DFT results

Formula; Theory; Result
TaB2(10-12)/Ti5Si4(101); r2SCAN+rVV10; "W_sep 3.95 J/m^2; minimum atom–atom distance between film and substrate 2.00 angstrom; work function difference (film minus the substrate) -0.44 eV"
SrZn2As2(10-11)/Sr4P2O(110); r2SCAN+rVV10; "W_sep 0.92 J/m^2; minimum atom–atom distance between film and substrate 2.30 angstrom; interface dipole potential step ΔV 1.87 eV"
Pb(111) bonded to TiC(001); r2SCAN+rVV10; "W_sep 1.06 J/m^2; adhesion work (no more than twice the surface energy of the metal) 0.93 J/m^2; wetting angle θ 0 degrees; interlayer distance at the interface 2.53 angstrom"
PbSe(100)/orthorhombic BaTiO3(100); r2SCAN+rVV10; "W_sep 0.60 J/m^2; minimum atom–atom distance between film and substrate 2.56 angstrom; interface dipole potential step ΔV -0.12 eV"